DFT results

With GGA-PBEsol, we obtain for the (10-10) surface of MgNi4Ga3 in R-3m (5.9 Å film) a surface energy per unit area of 1.73 J m⁻².
Calculations on a (10-10)-oriented surface of trigonal S5SeZn6 in P31m (11.4 Å thick film) with GGA-PBEsol yield an IP of 6.03 eV.